* tetragonal TaB2 (tantalum diboride) (I41/amd, No. 141): rVV10 near-Fermi-level density of states (DOS, window half-width ≈ 0.2 eV) 0.301 states/eV per atom
* orthorhombic Nb1 Si6 Ti2 (C222, No. 21): r2SCAN+D3(BJ) near-Fermi-level density of states (DOS, window half-width ≈ 0.2 eV) 0.282 states/eV per atom